First-principles data

Crystal; Space group; System; Method; Remark; Core-level Ba 3d binding-energy shift (relative to Ba on Hf's site at charge -2) [eV]; Initial-state part of the Ba 3d shift (relative to Ba on Hf's site at charge -2) [eV]; Final-state (screening) part of the Ba 3d shift (relative to Ba on Hf's site at charge -2) [eV]
monoclinic HfO2; P21/c; Ba on Hf's site next to Sn on Hf's site, charge -2, atom: Ba with 7 O at 2.39 to 2.65 Å, part of the defect; r2SCAN ΔSCF; such values missed their lab check, which had only other elements; 0.14; 0.13; 0.01